Computed values

At the r2SCAN level, tetragonal Ge2NbTi3 (space group I4mm) shows a density ρ of 6.47 g/cm^3, a formation energy ΔEcp relative to the most competing phases of 35 meV atom⁻¹, a cohesive energy (E_coh) of 5.33 eV atom⁻¹ and a density of states at the Fermi energy of 0.34 per eV per atom.

At the r2SCAN level, Cu2VO5 (space group P-3m1) shows a V/N of 10.6 Å³ per atom.

At the r2SCAN level, tetragonal Cr4PrSi4Y (space group P4/mmm) (remark: 4f moments left out) shows a site magnetic moment (max.) of 2.98 Bohr magnetons, a magnetisation μ0M of 0.00 T, an abs((N_↑ − N_↓)/(N_↑ + N_↓)) at EF of 0.00 % and an E(lowest non-FM order) − E(FM) of -309.8 meV per magnetic atom.

According to HSE06, orthorhombic Mo2NiO6 (space group Pbcn) has a V/N of 10.8 Å³ per atom.

According to r2SCAN+rVV10, tetragonal ordered Ba0.5Ca0.5Cl2F8 (space group I-4) has a formation energy ΔEcp relative to the most competing phases of 26 meV atom⁻¹.

According to r2SCAN, monoclinic B2C4Mg (space group C2/c) has a B0 of 163 GPa.

According to r2SCAN, monoclinic Co3In6Ni (space group Cm) has a density ρ of 8.52 g/cm^3, a formation energy ΔEcp relative to the most competing phases of 81 meV atom⁻¹, a cohesive energy (E_coh) of 3.31 eV atom⁻¹ and a density of states at the Fermi energy of 0.37 per eV per atom.

At the HSE06 fit to orders level, cubic NaCuO2 (sodium cuprate(III)) (space group Fd-3m) (transition: Curie) shows a mean-field Curie temperature from HSE06 energy mapping of 519 K, a Curie–Weiss temperature ΘCW from a spin-model fit to HSE06 energies of magnetic orders of 519 K, a HSE06 spin-wave bandwidth from exchange constants fitted to magnetic orderings of 196 meV and a magnon stiffness by total-energy mapping with HSE06 of 156 meV Å².

At the r2SCAN level, Co3ZnGa3 (space group Pmm2) shows a density ρ of 8.34 g/cm^3, a formation energy ΔEcp relative to the most competing phases of 14 meV atom⁻¹, a cohesive energy (E_coh) of 3.61 eV atom⁻¹ and a density of states at the Fermi energy of 0.36 per eV per atom.

At the HSE06 level, cubic As3K2LiO9 (space group Pn-3) shows a calculated bandgap energy of 3.87 eV.

At the r2SCAN level, hexagonal BaGeZn (space group P6_3/mmc) shows a B0 of 46 GPa.

According to r2SCAN, orthorhombic ordered Rb0.5Li0.5O (space group Cmme) has an enthalpy of formation of -1.32 eV atom⁻¹.